{"compound": "CH₂NH₂* → CH₂NH* + H* on Pt(111)", "method": "RPBE//rev-vdW-DF2", "remark": "not checked against measurements", "reaction energy (each species adsorbed separately) [eV]": 0.56}
{"compound": "CH₂OH* → HCHO* + H* on the Al-terminated Ni₂Al₃(101̄1) surface", "method": "rev-vdW-DF2", "remark": "not checked against measurements", "reaction energy (each species adsorbed separately) [eV]": -0.86}
{"compound": "acetylacetonate dissociation acac* → CH₃C(O)CHC(CH₂)O* + H* on Al-terminated NiAl(100)", "system": "acac: acetylacetonate", "method": "optB88-vdW//rev-vdW-DF2", "remark": "not checked against measurements", "reaction energy (each species adsorbed separately) [eV]": -0.81}
{"compound": "dissociation of adsorbed Si₂H₆ into adsorbed SiH₃SiH₂ and H on Ni/Si-terminated NiSi(111) with 6.9 preadsorbed Cl atoms per nm²", "system": "lateral cell area: 1.16 nm²", "method": "r2SCAN+rVV10//rev-vdW-DF2", "remark": "not checked against measurements; the layer rearranges into a higher form than its reference, and a lower one may exist", "reaction energy (each species adsorbed separately) [eV]": -0.41}
{"compound": "amorphous Nb2O5", "system": "reaction Nb-O + NH3 → Nb-NH2 + H-O of one molecule with one Nb-O bond, lowest found in a search over such bonds", "method": "r2SCAN+rVV10", "remark": "this method missed its lab check on reaction energies; a learned potential made the glass; the search is unsure in glasses with a metal", "reaction energy (from the free gas and the empty glass, negative if favourable) [eV]": -1.24}
{"compound": "Si0.5Ge0.5(100)-(2×1), with one H on each dimer atom", "system": "etch step H2O2(g) → H2O (near the surface, with no covalent bond to it) + O (on a further Ge and a further Si), with the surface's Ge-Si parted (the first reaction of H2O2 near the Ge-Si dimer bond of (*Ge)(*Si)(*SiH)GeH), at a site with one Ge that starts bonded to H at 1.54, Si at 2.40, Si at 2.46 and Ge at 2.44 Å, 1.22 nm² cell", "method": "RPBE//r2SCAN+rVV10", "remark": "not checked against measurements; one random arrangement of the alloy", "reaction energy (from the separated reactants to the product) [eV]": -3.91}
{"compound": "Me-amd* → CH₃NC(CH₃)NCH₂* + H* on Co(0001)", "system": "Me-amd: N,N'-dimethylacetamidinate", "method": "optB88-vdW//rev-vdW-DF2", "remark": "not checked against measurements", "reaction energy (each species adsorbed separately) [eV]": -0.01}
{"compound": "the reaction CuO(cod)* → CuO* + cod* on Cu(111)", "system": "cod: 1,5-cyclooctadiene", "method": "r2SCAN+rVV10//rev-vdW-DF2", "remark": "this method puts whole depositions too far uphill", "reaction energy (each species adsorbed separately) [eV]": 1.22}
{"compound": "reaction SiH3CH3* → SiH2CH3* + H* on Si-terminated MnP-type RhSi(011) (axes b < a < c) precovered with 4.4 PF3 per nm²", "system": "lateral cell area: 1.58 nm²", "method": "optB88-vdW//rev-vdW-DF2", "remark": "not checked against measurements", "reaction energy (each species adsorbed separately) [eV]": -0.32}
{"compound": "otherwise clean GaSb(110) surface", "system": "reaction C2H5* → H* + C2H4(g) (β-hydride elimination; the group's β H atom goes to a surface Sb atom that is three or more bonds from its site) at two bonded surface atoms (Ga-C2H5 and bare Sb), lateral cell area of 1.58 nm²", "method": "rev-vdW-DF2//r2SCAN+rVV10", "remark": "not checked against measurements", "reaction energy (to the separated products) [eV]": 1.94, "reaction energy (to the separated products, at the best site found) [eV]": 1.37, "reaction energy (to the adsorbed products, before desorption) [eV]": 1.84, "desorption energy of the gaseous product [eV]": 0.10}
{"compound": "HCOOH* → CHOH* + O* step on the (0001) facet of Ru precovered with 2.9 TMM per nm²", "system": "1.02 nm² cell, tmm: trimethylenemethane", "method": "r2SCAN+rVV10//rev-vdW-DF2", "remark": "not checked against measurements; an adsorbed state may be short-lived", "reaction energy (each species adsorbed separately) [eV]": -0.16}
{"compound": "the reaction Si3H8* → SiH3SiH2SiH2* + H* on Si-terminated NbSi2(10-12) precovered with 6.5 Br per nm²", "system": "1.53 nm² cell", "method": "rev-vdW-DF2", "remark": "not checked against measurements; the surface itself rearranges; an adsorbed state may be short-lived", "reaction energy (each species adsorbed separately) [eV]": -0.23}